1. GeSi3 in R3m, neutral Si monovacancy (next to 3 Ge and 1 Si), 28-atom simulation cell, Ge-rich chemical potentials: GGA-PBEsol formation energy 2.86 eV
2. CoAuSi2 in Pmn21, neutral Si vacancy (site 2 of 2), 32-atom cell, from the pure elements: GGA-PBEsol (remark: doubtful) formation energy 0.18 eV
3. Zr2GeSiO8 in I-4, neutral antisite Ge on the Zr sublattice (site 2 of 2), 24-atom supercell, referenced to the pure elements: GGA-PBE formation energy 8.32 eV
4. MgGeN2 in P3m1, neutral N vacancy (next to 3 Ge and 1 Mg), 36-atom cell, from the pure elements: MACE-MPA-0 (machine-learned potential) formation energy 1.72 eV
5. Mg4SnSiO8 in F-43m, neutral Sn-on-Mg antisite, 28-atom cell, from the pure elements: RPBE (remark: doubtful: it includes the strain energy of another functional's geometry) formation energy 5.94 eV
6. In2Al3P2As3 in Cm, neutral Al vacancy (next to 1 As and 3 P), 30-atom cell, from the pure elements: LDA formation energy 4.52 eV
7. CuP2 (copper diphosphide) in P21/c, neutral P monovacancy (5-fold site), 24-atom simulation cell, P-rich chemical potentials: RPBE (remark: doubtful: it includes the strain energy of another functional's geometry) formation energy 1.75 eV
8. spinel cadmium indium oxide in Fd-3m, neutral H at an interstitial site, 28-atom supercell, referenced to the pure elements: r²SCAN (remark: doubtful) formation energy 0.95 eV
9. AlB2-type tantalum diboride, neutral N at an interstitial site, +0.75% biaxial (0001) strain, 24-atom supercell, B-rich conditions: GGA-PBE formation energy 4.27 eV
10. ZrSSe in C2/m, neutral native Zr interstitial, 36-atom supercell, referenced to the pure elements: rev-vdW-DF2 formation energy -1.86 eV
11. SnSiO4 in P2, neutral O monovacancy (site 4 of 6), 36-atom supercell, referenced to the pure elements: r²SCAN (remark: doubtful: it includes the strain energy of another functional's geometry) formation energy 2.51 eV
12. Ge2Sc2Te5 in P-3m1, neutral Cu interstitial, 36-atom cell, from the pure elements: rev-vdW-DF2 formation energy 0.66 eV
13. TiTa2NbAl12 in Pmmm, neutral Al monovacancy (site 5 of 6), 32-atom supercell, referenced to the pure elements: GGA-PBEsol formation energy 2.35 eV
14. ZrTaC2 in P4/mmm, neutral O interstitial, 32-atom cell, from the pure elements: GGA-PBEsol formation energy 1.10 eV
15. Ta3B2 in P4/mbm, neutral Ta vacancy (12-fold site), 30-atom cell, B-rich: GGA-PBE formation energy 2.10 eV
16. ScGaAl2O6 in R3, neutral Ga monovacancy, 40-atom supercell, referenced to the pure elements: PET-OMat-S (machine-learned potential) formation energy 7.89 eV
17. Ga5AlAs6 in P3m1, neutral antisite Al on the Ga sublattice (site 3 of 5), 36-atom supercell, referenced to the pure elements: r²SCAN (remark: doubtful: it includes the strain energy of another functional's geometry) formation energy -0.35 eV
18. HfTiC2 in R-3m, neutral Hf monovacancy, 28-atom supercell, referenced to the pure elements: GGA-PBEsol formation energy 9.23 eV
19. Ti6ZnSn in P-6m2, neutral Ti monovacancy (site 2 of 2), 24-atom supercell, referenced to the pure elements: revPBE (remark: doubtful: it includes the strain energy of another functional's geometry) formation energy 1.63 eV
20. NbWTe4 in P-6m2, neutral Te monovacancy (next to 3 Nb), 24-atom supercell, referenced to the pure elements: r²SCAN (remark: doubtful: it includes the strain energy of another functional's geometry) formation energy 1.73 eV
21. B4AlNSb4 in Cm, neutral antisite Al on the B sublattice (site 3 of 4), 30-atom supercell, referenced to the pure elements: GGA-PBEsol formation energy 1.15 eV
22. Fe3CoB4 in Amm2, neutral C interstitial, 24-atom cell, from the pure elements: GGA-PBE (remark: doubtful: it includes the strain energy of another functional's geometry) formation energy 3.60 eV
23. BiSb3S3Te3, neutral S monovacancy (next to 2 Bi and 1 Sb) in a sheet, 20-atom supercell, referenced to the pure elements: GGA-PBEsol formation energy 1.49 eV
24. CrB-type nickel monoboride, neutral B monovacancy, 24-atom simulation cell, B-rich chemical potentials: GGA-PBEsol formation energy 0.26 eV
25. La5Sn3 in P63/mcm, neutral H at an interstitial site, 32-atom simulation cell, La-rich chemical potentials: r²SCAN formation energy -1.03 eV
26. LiC6 in P6/mmm, neutral O at an interstitial site, 42-atom simulation cell, Li-rich chemical potentials: GGA-PBE (remark: doubtful: it includes the strain energy of another functional's geometry) formation energy 0.13 eV
27. SnGe3Si2N8 in Pm, neutral antisite Sn on the Ge sublattice (site 3 of 3), 28-atom supercell, referenced to the pure elements: GGA-PBE (remark: doubtful: it includes the strain energy of another functional's geometry) formation energy 1.90 eV
28. AgBiAsI in R3m, neutral antisite Bi on the I sublattice, 28-atom supercell, referenced to the pure elements: r²SCAN formation energy 1.95 eV
29. WC-type niobium mononitride in P-6m2, neutral N monovacancy, 36-atom simulation cell, Nb-rich chemical potentials: r²SCAN formation energy 2.12 eV
30. IrNi7Ge2Si6 in Pm, neutral native Si interstitial, 32-atom supercell, referenced to the pure elements: GGA-PBE formation energy 2.61 eV
31. Al3GaO6 in Cm, neutral O monovacancy (site 2 of 6), 40-atom supercell, referenced to the pure elements: GGA-PBEsol (remark: doubtful: it includes the strain energy of another functional's geometry) formation energy 6.29 eV
32. Sc2InN3 in Immm, neutral antisite Sc on the In sublattice, in-plane biaxial strain of +2.4%, (001) orientation (pseudocubic {110}), 30-atom simulation cell, elemental phases as reference: GGA-PBEsol formation energy -4.50 eV